P substituting for Cu at the Σ5 (310)[001] symmetric tilt grain boundary in θ-CuAl2 (one solute atom per 0.91 nm²) was studied in DFT (PBEsol) (remark: not checked against measurements; the solute relaxes over 1 Å off that site), where its segregation energy from a substitutional site in bulk CuAl2 (negative if bound) (most stable site) equals -0.33 eV.